formula	symmetry	method	surface energy [J/m²]
(10-10) β-CuSCN surface	P63mc, no. 186	r²SCAN	0.15
(10-11) InTi2C MAX phase surface	-	r²SCAN	2.03
(010) orthorhombic Hf2B3 surface	Cmcm, no. 63	r²SCAN	2.24
(110) spiroffite-type Co2Te3O8 surface	-	r²SCAN	0.41